First-principles data

Within PBEsol (partly with r2SCAN force constants) + T-matrix and Boltzmann transport, As on C's site in 3C-SiC (space group F-43m) (charge +1, no free-carrier scattering, 1e20 defects/cm³) (remark: the same calculation in r2SCAN missed its lab check on dopants that give free carriers; the defect's scattering is probably a little low; may not be converged in the phonon mesh) is found to have a relative reduction in κ_ph (300 K) of 58 % and an excess thermal resistivity at room temperature of 2.8 m K/kW.